{"compound": "CeRhAs(010)", "space_group": "Pnma, #62", "system": "film 6.5 angstroms in thickness", "method": "PET-OMat-S+D3(BJ) (machine-learned potential)", "surface energy [J/m²]": 1.61}
{"compound": "ordered RuP₀.₅As₀.₅(010)", "space_group": "Pmn2₁, #31", "system": "film 16.9 angstroms in thickness", "method": "GGA-PBEsol", "surface energy [J/m²]": 2.12}
{"compound": "elemental iron (Fe)", "space_group": "Fm-3m, #225", "system": "(001) slab, film 3.6 angstroms in thickness", "method": "WC", "remark": "doubtful: it includes the strain energy of another functional's geometry", "surface energy [J/m²]": 2.88, "experiment": "Fe (phase not stated): mean surface energy 2.1 J/m² (generally measured just below melting point)"}
{"compound": "Cu", "space_group": "Fm-3m", "system": "(110) surface, 6.3 Å film", "method": "LDA (VWN)", "remark": "doubtful: it includes the strain energy of another functional's geometry", "surface energy [J/m²]": 2.10, "experiment": "Cu (Fm-3m): mean surface energy 1.725 J/m² (crystal-vapor)"}
{"compound": "TlSe-type thallium indium telluride(101)", "space_group": "I4/mcm, #140", "system": "film 10.7 angstroms in thickness", "method": "PET-OMat-S (machine-learned potential)", "surface energy [J/m²]": 0.27}
{"compound": "LiCdPtSn", "space_group": "F-43m", "system": "(110) surface, 4.6 Å film", "method": "r²SCAN", "surface energy [J/m²]": 0.73}
{"compound": "MoSiC2", "space_group": "R3m", "system": "(11-20) surface, 4.7 Å film", "method": "PET-OMAD-S (machine-learned potential)", "surface energy [J/m²]": 2.12}
{"compound": "tetragonal tin difluoride(001)", "system": "film 12.4 angstroms in thickness", "method": "LDA", "remark": "doubtful: it includes the strain energy of another functional's geometry", "surface energy [J/m²]": 0.29}
{"compound": "Li3Ga2", "space_group": "R-3m", "system": "(0001) surface, 13.8 Å film", "method": "GGA-PBE", "remark": "doubtful: it includes the strain energy of another functional's geometry", "surface energy [J/m²]": 1.70}
{"compound": "zirconium(IV) oxide (ZrO₂)", "space_group": "Pnma, #62", "system": "(010) slab, film 6.8 angstroms in thickness", "method": "AM05", "remark": "doubtful: it includes the strain energy of another functional's geometry", "surface energy [J/m²]": 1.46, "experiment": "ZrO2 (monoclinic, P21/c): mean surface energy 2.9 J/m² (surface enthalpy, hydrated surface, averaged over facets, calorimetry on nanoparticles)"}
{"compound": "BaAl2Si2", "space_group": "Pnma", "system": "(010) surface, 6.4 Å film", "method": "PET-OMAD-S (machine-learned potential)", "surface energy [J/m²]": 0.85}
{"compound": "HfZr₂Ti₃N₆(100)", "space_group": "C2/m, #12", "system": "film 9.3 angstroms in thickness", "method": "PET-OMAD-S (machine-learned potential)", "surface energy [J/m²]": 2.69}
{"compound": "HfPtGe₂(010)", "space_group": "Pmn2₁, #31", "system": "film 11.7 angstroms in thickness", "method": "GGA-PBE", "surface energy [J/m²]": 1.24}
{"compound": "MgHg4Te5", "space_group": "I-4m2", "system": "(100) surface, 6.9 Å film", "method": "PET-MAD-S 1.6 (machine-learned potential)", "surface energy [J/m²]": 0.25}
{"compound": "ordered Mg₀.₂₅Zn₀.₇₅O(11-20)", "space_group": "R3m, #160", "system": "film 8.1 angstroms in thickness", "method": "GGA-PBE", "remark": "doubtful: it includes the strain energy of another functional's geometry", "surface energy [J/m²]": 1.04}
{"compound": "tellurium (Te)", "space_group": "P3₁21, #152", "system": "(0001) slab, film 4.0 angstroms in thickness", "method": "PW91+SOC", "remark": "doubtful: it includes the strain energy of another functional's geometry", "surface energy [J/m²]": 0.34}